ZrSiO4 (zirconium silicate) [I41/amd], N_O-P_Si, charge -1, spin 1/2, about C1 symmetry, nucleus: O with 1 Si at 1.61 Å and 2 Zr at 2.19 to 2.21 Å, 2.21 Å from the atom with the most spin | r2SCAN on HSE06 geometries (remark: this charge is never the stable one) | Voronoi spin population of the atom: 0.030 electrons
HfZrO4 [P21], Au on Hf's site, an ordered alloy | DD-RSH-CAM | ZPL position for electron capture by a center of charge -1: 3.37 eV | Franck–Condon shift for electron capture at charge -1: 1.44 eV | mean phonon energy ħω for electron capture at q = -1: 74 meV | lower bound on the electron–phonon coupling strength (Huang–Rhys S) for electron capture at defect charge -1: 19.4 | classical electron capture barrier ΔEb (initial charge -1): 0.65 eV | photoluminescence peak energy for radiative recombination of a conduction-band electron with the defect in charge state -1: 1.94 eV
rupture of the Si–N linkage of Si(NH2)(OH)2–NHSiH3 (a molecular model of silicon nitride) by H3PO4 and H3O⁺ acting together in water, associative route in 1 M pre-associated etchant with 3 extra explicit solvent waters | PBE0-D3(BJ)/SMD//B3LYP-D4 (remark: this method missed its lab check) | Gibbs free energy of the reactant complex relative to the separated reactants at 25 °C: -35.9 kJ mol⁻¹ | G_rel of the 1st TS (forming Si–O bond, 25 °C, zero at separated reactants): -11.2 kJ mol⁻¹ | G_rel of the 1st intermediate (adduct, T = 25 °C, referenced to separated reactants): -38.7 kJ mol⁻¹ | TS2 free energy referenced to the free reactants (H-transfer step, T = 25 °C): -25.3 kJ mol⁻¹ | Gibbs free energy change from the separated reactants to the second intermediate, an adduct, at 25 °C: -52.9 kJ mol⁻¹ | G_rel of the 3rd TS (Si-N bond-breaking step, T = 25 °C, zero at isolated reactants): -35.2 kJ mol⁻¹
Ni(tmeda)Cl2 adsorbed on Al-terminated Ni2Al3(10-11), tmeda: tetramethylethylenediamine | detailed balance with unit sticking on rev-vdW-DF2 (remark: this method missed its lab check on binding energies) | log10 of the desorption rate constant in s⁻¹ at 200 °C: -34.3 | log10 of the desorption rate constant in s⁻¹ at 300 °C: -25.3 | log10 of the desorption rate constant in s⁻¹ at 400 °C: -19.0
bare AlN(10-10), Ta atom (bonded to 5 Cl, and to 2 N of the surface) of intact adsorbed TaCl5, coverage 1.08 per nm² | r2SCAN on r2SCAN+rVV10 geometries (remark: partly dissociated, with a bond stretched by over 18%; at best metastable, as a reacted form is lower; less sure, as electrons probably drifted into a level that the hole pulls down) | QTAIM charge of Ta in the presence of the core hole, including the hole's charge: 2.13 e | Bader electron gain ΔN of the adsorbate in response to core ionization (overestimates the transferred charge): 0.73
gaseous NiF, name: nickel monofluoride | binary-encounter-Bethe (BEB) theory on Hartree-Fock orbitals with an ωB97M-V threshold (remark: not checked against measurements) | σ_ion (total, electron impact, 70 eV): 4.54 Å² | σ_ion (total, electron impact, 100 eV): 4.87 Å² | σ_ion (total, electron impact, 200 eV): 4.70 Å² | σ_ion (total, electron impact, 500 eV): 3.38 Å² | σ_ion (total, electron impact, 1000 eV): 2.25 Å²
MoP (molybdenum phosphide) [P-6m2], In diffusing by the vacancy mechanism, substitutional on the P site, paired with a P vacancy, chemical potentials limited by the elemental phases or spontaneous vacancy formation, competing compounds neglected | optB86b-vdW on r2SCAN geometries (remark: the same calculation in r2SCAN missed its lab check; diffusion in real samples may be far faster) | activation energy of diffusion with equilibrium vacancies, Mo-rich: 3.60 eV | activation energy of diffusion with equilibrium vacancies, P-rich: 4.97 eV
α-Al2O3 [R-3c], Sc on Al's site, neutral | HSE06 (partly with r2SCAN force constants) + T-matrix (remark: not checked against measurements) | minimum resonant phonon-scattering frequency, sharp or broad, from the phase shifts δ(ω): 7.3 THz
bare Si0.5Ge0.5(100), with buckled dimers (p(2×2)), surface Ge atom (bonded to Si and 2 Ge, and to Hf of the adsorbate; 0.2 Å below the adsorbate-free surface's top heavy atom) beside intact adsorbed HfCp(NMe2)3, coverage 0.82 per nm² | HSE06 ΔSCF on r2SCAN+rVV10 geometries (remark: its lab check passed, but had no case like this; one random arrangement of the alloy; partly dissociated, with a bond stretched by over 18%; a 3p hole stands in for the 3d one; at best metastable, as a reacted form is lower) | BE(Ge 3d5/2) relative to E_vac of the surface prior to adsorption (single-line experimental calibration): 33.59 eV | binding energy offset of the germanium 3d5/2 photoemission peak from the substrate's own peak: -0.35 eV
NH2 on bare germanium(111), (2×2) with adatoms and rest atoms, adsorbed without dissociation, 0.60/nm² | r2SCAN+rVV10 (remark: the gap nearly closes, so it's sensitive to the cell and method; at best metastable, as a reacted form is lower in r2SCAN+rVV10) | shortest bond from adsorbate N to surface Ge: 1.86 Å | largest Δr(N–H) upon adsorption: -0.011 Å
wurtzite gallium nitride [P63mc], Mg_Ga-F_i, charge 0, Cs symmetry, local vibrational mode: the 3rd highest of 6, mostly of atoms other than the defect's F and Mg | PBEsol at r2SCAN's lattice (remark: may lie within the host's longitudinal optical band) | harmonic frequency: 727 cm⁻¹
H atom in an interstitial position near the boundary between orthorhombic HfO2(100) and amorphous SiO2, 4.0 Å into orthorhombic HfO2 from interface 2, bonded to 1 O in charge state +1 and to 3 Hf in charge state -2 | HSE (remark: one site in one model; this method missed its lab check; includes rebonding) | configuration coordinate displacement ΔQ for the +1/-1 transition: 8.5 amu^½ Å
SnO2 with an amorphous structure, reaction Sn-O + HBr → Sn-Br + H-O of one molecule with one Sn-O bond, 3 typical bonds, averaged | r2SCAN on r2SCAN+rVV10 geometries (remark: the same calculation in r2SCAN+rVV10 missed its lab check on reaction energies; a learned potential made the glass; the search is unsure in glasses with a metal; many such bonds gave no path; at some sites it includes a lasting rearrangement of the glass) | energy of reaction from the separated gas molecule and glass, negative when energetically favored: 2.74 eV
bare (0001) face of beta-Si3N4, surface N atom (bonded to 2 Si, and to C of the adsorbate; 0.2 Å below the adsorbate-free surface's top heavy atom) beside reacted hexafluorobutadiene (split into C2F3 (on N and Si), C2F2 (on N and Si) and F (on Si)), θ = 0.67 nm⁻² | PBEsol ΔSCF on r2SCAN+rVV10 geometries (remark: its lab check passed, but had no case like this; the surface is metastable, as it has a lower form; other products may be lower; less sure, as electrons probably drifted into a level that the hole pulls down) | BE(N 1s) relative to E_vac of the surface prior to adsorption (single-line experimental calibration): 405.30 eV | binding energy offset of the nitrogen 1s photoemission peak from the substrate's own peak: 2.49 eV
OsAl [Pm-3m], point defect Ta_Os, rich limits from the elemental reference phases or the onset of spontaneous vacancy formation, neglecting secondary compound phases | optB86b-vdW on r2SCAN geometries (remark: not checked against measurements) | solution energy of Ta under Os-rich conditions, relative to bulk Ta: 0.41 eV | solution energy of Ta under Al-rich conditions, relative to bulk Ta: -0.33 eV
Ru2Al3 [I4/mmm], point defect Y_Ru | RPBE on r2SCAN geometries (remark: not checked against measurements) | Y impurity formation energy, referenced to bulk Y and bulk Ru: 2.56 eV
WSi2 (tungsten disilicide) [I4/mmm], helium trapped by the silicon vacancy, He adjacent to 9 Si and 5 W | r²SCAN | d_min(He-Si): 2.44 Å | d_min(He-W): 2.68 Å | off-center displacement of He from the vacancy at the nearest ideal Si site: 0.05 Å
amorphous Ga-Zn oxide (Ga:Zn = 5:1), O atom (bonded to 3 Ga; 3.19 Å from the defect) at an O vacancy holding two H (charge 0; as two H on metals; the missing O was bonded to 3 Ga; nearest metals Ga at 1.7 Å, Ga at 1.9 Å, Ga at 2.1 Å, Zn at 2.9 Å and Ga at 3.0 Å) | r²SCAN (remark: such values missed their lab check; a learned potential made the glass) | electric quadrupole coupling constant C_Q of the O-17 nucleus: 5.93 MHz | ηQ: 0.37
vapor-phase ligand metathesis of TaH2Br3 with BH3 giving TaH3Br2 and BH2Br | collision-limit rate theory on r2SCAN-D4//ωB97X-D3(BJ) (remark: not checked against measurements; no saddle was found, and the real rate may be far lower; the pair may be trapped as a complex) | log10 of an upper limit on the rate constant (cm³ molecule⁻¹ s⁻¹) at 100 °C in the high-pressure limit: -18.0 | log10 of an upper limit on the rate constant (cm³ molecule⁻¹ s⁻¹) at 200 °C in the high-pressure limit: -15.8 | log10 of an upper limit on the rate constant (cm³ molecule⁻¹ s⁻¹) at 300 °C in the high-pressure limit: -14.4 | log10 of an upper limit on the rate constant (cm³ molecule⁻¹ s⁻¹) at 400 °C in the high-pressure limit: -13.3
Si(100)-(2×1):H with one H bonded to each Si of every dimer, band of the twist of CH2 bonded to C and N (3 modes per cell) at the reacting site after the step Si-H* + Hf(NEtMe)4 → Si-Hf(NEtMe)3* + HNEtMe, 1.2 nm² per periodic cell | r2SCAN+rVV10 (remark: not checked against measurements; the product may have lower forms) | out-of-plane IR intensity per cell: 2.6 km/mol
reaction chd* → cyclo[CH2CHCHCHCHCH]* + H* on Rh(111) precovered with 7.9 CO per nm², 1.01 nm² cell, chd: 1,3-cyclohexadiene | rev-vdW-DF2 | C-H bond length in the transition state (breaking bond): 1.20 Å | imaginary frequency of the transition state (magnitude, rigid slab): 65 cm⁻¹ | Bader charge on the adsorbate in the transition state (net): 0.24 e | E_ZPE(TS) − E_ZPE(IS): -0.08 eV
Al-substituted tetragonal ZrO2 (P42/nmc) at 12.5% of cation sites with compensating vacancies at 3.12% of O sites, in a clustered configuration with the dopants on neighbouring sites, Zr28Al4O62 periodic cell, no epitaxial constraint, relaxed lattice | HSE (remark: not checked against measurements; the tetragonal cell is distorted, and is tetragonal only on average) | theoretical Eg (counting any defect levels): 5.4 eV
elementary step N2O* → NO* + N* on EtCp-covered Mo(110) (2.3 EtCp nm⁻²), slab cell with a surface area of 1.75 nm² | harmonic transition-state theory on r2SCAN+rVV10//rev-vdW-DF2 (remark: the same calculation in rev-vdW-DF2 missed its lab check on clean surfaces' barriers; an adsorbed state may be short-lived; it may split as it lands) | log10 of the forward rate coefficient in s⁻¹ at 200 °C: 7.0 | log10 of the forward rate coefficient in s⁻¹ at 300 °C: 8.1 | log10 of the forward rate coefficient in s⁻¹ at 400 °C: 8.8
aqueous cleavage of the Si-As bond of SiF3-AsH2 (a cluster model of arsenic-doped silicon) by HF, 3 extra explicit H2O, [etchant] = 1 M, associative alternative to the lowest pathway found | LC-ωPBE-D3(BJ)/SMD//B3LYP-D4 (remark: this method missed its lab check; a structure keeps a stray imaginary mode) | ΔG‡ at 25 °C (maximum rise in G from the reactants or any prior minimum): 38.1 kJ mol⁻¹
reaction Ni(dmap)2* → Ni(CH3N(CH3)CH2C(CH3)O)(dmap)* + H* on Ni/Si-terminated NiSi(111), dmap: 1-dimethylamino-2-propoxide | rev-vdW-DF2 | C-H bond length in the transition state (breaking bond): 1.62 Å | imaginary frequency of the transition state (magnitude, rigid slab): 766 cm⁻¹ | Bader charge on the adsorbate in the transition state (net): -1.91 e
layered hexagonal (held flat) Al0.67Sc0.33N with C on 2.08% of the anion sites and O on 2.08% of the anion sites, fully relaxed, single Al32Sc16CN46O SQS | r2SCAN+rVV10 | average Bader charge of Al: 2.51 e | average Bader charge of Sc: 1.88 e | average Bader charge of N: -2.30 e | average Bader charge of O: -1.62 e | average Bader charge of C: -2.77 e
H2O2 on Co(0001) | detailed balance with unit sticking on optB88-vdW//rev-vdW-DF2 (remark: the same calculation in rev-vdW-DF2 missed its lab check on binding energies; some starts fell apart, so it may be short-lived) | log10 of the desorption rate constant in s⁻¹ at 200 °C: 9.4 | log10 of the desorption rate constant in s⁻¹ at 300 °C: 10.3 | log10 of the desorption rate constant in s⁻¹ at 400 °C: 11.0
amorphous oxide of In and Ga in the atomic ratio 2:1, O atom (bonded to 1 In and 2 Ga at 1.83 to 2.12 Å), quenched, defect-free, sample ID 3 | LAK on r2SCAN geometries (remark: such values missed their lab check; a learned potential made the glass) | electric quadrupole coupling constant C_Q of the O-17 nucleus: 4.44 MHz
product-side complex along the gas-phase abstraction path from Ti(CH3)Cl3 + SiH3 to Ti(CH3)Cl2 + SiH3Cl, doublet state | ωB97X-D3(BJ) | Ti-Cl internuclear distance for the bond broken in going from reactants to products: 2.49 Å | Ti-Cl MBO (bond broken on reaction): 0.40 | r(Si–Cl) for the bond made in the reaction: 2.12 Å | Mayer bond index of the Si-Cl bond that the reaction creates: 0.90
EtOH adsorbed on α-cristobalite SiO2(101) with 4.9 Cl per nm², adsorbed without dissociation, 0.61/nm² | r2SCAN+rVV10 | net QTAIM charge of the adsorbate: 0.00 e | adsorbate-induced shift of the vacuum level: -0.22 eV
amorphous InGaZnO4 of low density (5.24 g/cm³), In atom (bonded to 5 O; 3.42 Å from the defect) at interstitial H (charge +1; as a hydroxyl; nearest metals Zn at 2.5 Å, Zn at 2.6 Å, Ga at 3.3 Å, Zn at 3.4 Å and In at 3.4 Å) | r²SCAN (remark: not checked against measurements; a learned potential made the glass; includes a lasting rearrangement of the glass; without the cell's charged background, about 0.2 eV higher per unit of positive charge; with the core hole its sign may differ) | initial-state contribution to the In 1s binding energy shift from the average over In atoms in the defect-free film: 0.05 eV | In 1s BE shift (initial state only, same atom, defective minus pristine): -0.02 eV
gas-phase dissociative ionization e⁻ + WO2(OtBu)2 → WO(OtBu)2⁺ + O + 2 e⁻ | B2GP-PLYP-D3(BJ)//ωB97X-D3(BJ) (remark: not checked against measurements) | thermochemical threshold at 0 K: 13.82 eV